Calculated properties

r2SCAN meta-GGA run on Au4RhBa7 in Cm, #8 finished: Drude plasma frequency = 1.91 eV, r.m.s. Fermi speed = 2.80 ×10⁵ m/s, product of resistivity and mean free path = 40.6 ×10⁻¹⁶ Ω m², plasma frequency along the direction where it is lowest = 1.77 eV, maximum Drude plasma frequency = 2.14 eV, product of resistivity and electron mean free path along the most favourable axis = 33.7 ×10⁻¹⁶ Ω m²
r2SCAN+U run on ZrNiF6 in Fm-3m, #225 finished: average Bader charge of Ni = 1.57 e, average Bader charge of Zr = 2.91 e, average Bader charge of F = -0.75 e
r2SCAN meta-GGA run on Al8Fe4Sr in I4/mmm, #139 finished: ρ × λ (worst axis) = 20.2 ×10⁻¹⁶ Ω m², current spin polarization = 12 %
r2SCAN+U run on Na2NiCoF6 in P21/c finished: magnetization M = 0.10 μB per atom
r2SCAN+rVV10 run on La4Bi2AsP in P2/m finished: Drude plasma frequency = 1.20 eV, r.m.s. Fermi speed = 4.28 ×10⁵ m/s, product of resistivity and mean free path = 152 ×10⁻¹⁶ Ω m², plasma frequency along the direction where it is lowest = 1.09 eV, maximum Drude plasma frequency = 1.29 eV, product of resistivity and electron mean free path along the most favourable axis = 135 ×10⁻¹⁶ Ω m²
r2SCAN meta-GGA run on PdMoNbTi in P4mm, #99 finished: Pd 4d electron count per atom (filled states) = 9.2, band center ε_4d − EF of occupied Pd states = -3.98 eV
r2SCAN meta-GGA run on FeCuSe4 in P2/m, #10 finished: shear modulus μ = 34.6 GPa, Young's modulus E = 88.6 GPa, Poisson's ratio = 0.28, density ρ = 6.17 g/cm^3, hydrostatic bulk modulus = 65.3 GPa, elastic anisotropy (universal index) = 0.33
r2SCAN meta-GGA run on indium oxide (In2O3) in C2/m, #12 finished: ΔE(VB1–VB2) = 0.01 eV
r2SCAN meta-GGA run on MoSr3O6 in P2_1/c, #14 finished: elastic stiffness C44 = 55.9 GPa, elastic stiffness C55 = 47.5 GPa, elastic stiffness C66 = 59.4 GPa, elastic stiffness C15 = -3.0 GPa, elastic stiffness C25 = 16.9 GPa, elastic stiffness C35 = -18.7 GPa
r2SCAN meta-GGA run on Sn2In2Ba3 in Immm, #71 finished: elastic stiffness C11 = 72.8 GPa, elastic stiffness C12 = 15.0 GPa, elastic stiffness C13 = 17.7 GPa, elastic stiffness C22 = 50.5 GPa, elastic stiffness C23 = 17.4 GPa, elastic stiffness C33 = 63.5 GPa
r2SCAN+rVV10 run on IrSrBaSi in R3m, #160 finished: elastic stiffness C11 = 69.2 GPa, elastic stiffness C12 = 38.8 GPa, elastic stiffness C13 = 8.1 GPa, elastic stiffness C33 = 43.9 GPa, elastic stiffness C44 = 2.2 GPa, elastic stiffness C14 = 1.3 GPa
r2SCAN meta-GGA run on RuInZn2O6 in C2/c, #15 finished: ΔHf = -1.47 eV per atom